Crystal  Symmetry  Method  Remark  Result
RuMoB  Pnma  r2SCAN  -  elastic constant (C44) 190 GPa; elastic constant (C55) 105 GPa; elastic constant (C66) 211 GPa
CrCuBaTe3  P21/m  r²SCAN+rVV10  -  hole mass (along b) 0.21 m_e; hole mass (at 10° from the normal to the bc plane) 1.4 m_e; hole mass (at 10° from c) 6.7 m_e
RuTl2NaCl6  Fm-3m  r²SCAN+rVV10  -  nearest neighbours (Ru–Cl) 2.35 Å; nearest neighbours (Na–Cl) 2.64 Å; nearest neighbours (Tl–Cl) 3.53 Å
AuHf2  I4/mmm  r2SCAN  -  states at Fermi level with spin-orbit coupling 0.28 per eV per atom
PtHgCl5  C2/c  r²SCAN+rVV10  -  reflectance (450 nm) 20 %; reflectance (550 nm) 16 %; reflectance (633 nm) 14 %; reflectance (650 nm) 14 %
Sn3AuSr2  Fmmm  r2SCAN  -  interband ε2 (0.5 eV) 25; interband ε2 (0.75 eV) 24; interband ε2 (1 eV) 19; interband ε2 (1.25 eV) 15; interband ε2 (1.5 eV) 15; interband ε2 (2 eV) 24
AuAgSe4  P2/c  r²SCAN + spin-orbit coupling  -  valence spin splitting 0.00 meV; valence spin splitting coefficient α 0.00 eV Å; conduction spin splitting 0.00 meV; conduction spin splitting coefficient α 0.00 eV Å
PuTm2Rb3S6  C2/m  HSE06  4f levels left out  theoretical least direct gap 2.85 eV
Sn4Ni15Mg  P4/mmm  r2SCAN  -  states at the Fermi level 0.59 per eV per atom
InRb2CsI4  P2/m  r²SCAN+rVV10  -  electron mass (along b) 0.35 m_e; electron mass (at 15° from the normal to the bc plane) 0.73 m_e; electron mass (at 15° from c) 2.0 m_e
beta-diselenium dibromide  -  HSE06  -  theoretical band gap 2.53 eV
Bi3YSe6  P21/m  r²SCAN+rVV10  -  hydrostatic bulk modulus 39.5 GPa
C12H12O2S  P1  r²SCAN + spin-orbit coupling  -  valence spin splitting 1 meV; conduction spin splitting 0.00 meV
Cu2Fr2F7  C2/m  r2SCAN  -  theoretical least direct gap 0.64 eV; theoretical band gap with spin-orbit coupling 0.59 eV
PtBi2LiO6  P21/c  HSE06  -  theoretical band gap 0.00 eV
Ag10CaBa  Pmmm  r2SCAN  -  resistivity times mean free path along worst axis 20.8 ×10⁻¹⁶ Ω m²
Pd5YAs2  Immm  r2SCAN  -  unscreened plasma energy of free electrons 3.16 eV; least unscreened plasma energy over polarisations 2.90 eV; lowest plasmon 14.64 eV; plasmonic quality −ε1/ε2 at 633 nm 0.21; sunlight absorbed by an opaque piece 44 %; daylight through a 10 nm film 35 %
Sr2CaMoO6  C2/m  r2SCAN  -  field gradient Vzz (Sr) -5.02 ×10²¹ V/m²; field gradient's asymmetry (Sr) 0.64; quadrupole coupling size (Sr) 37.0 MHz; highest NQR line (Sr) 5.96 MHz; field gradient Vzz (Ca) -1.42 ×10²¹ V/m²; field gradient's asymmetry (Ca) 0.07
PtMgSi  Pnma  r2SCAN  -  reflectance (450 nm) 40 %; reflectance (550 nm) 56 %; reflectance (633 nm) 62 %; reflectance (650 nm) 61 %
PtBa4As  I4/mcm  r2SCAN  -  states at Fermi level with spin-orbit coupling 0.49 per eV per atom
AgPb5Cl12  C2/m  r²SCAN+rVV10  -  mean Bader basin volume (Ag) 17.8 Å³; mean Bader basin volume (Pb) 24.8 Å³; mean Bader basin volume (Cl) 31.6 Å³
Rb3I2Br  Immm  r²SCAN+rVV10  -  electron mass (along c) 0.36 m_e; electron mass (along b) 0.36 m_e; electron mass (along a) 0.37 m_e
Fr8Br4Cl3  C2/m  r²SCAN+rVV10  -  mean Bader basin volume (Fr) 50.1 Å³; mean Bader basin volume (Br) 47.8 Å³; mean Bader basin volume (Cl) 41.9 Å³
La2Cl5  P21/m  r²SCAN+rVV10  -  theoretical band gap 0.87 eV